Computed values

Crystal & Space group & Theory & Shear modulus G [GPa] & Elastic modulus (E) [GPa] \\
\hline
TaPd$_{3}$ & #194 & r²SCAN & 92 & 242 \\
CsGaTeS & #9 & r²SCAN & 5 & 14 \\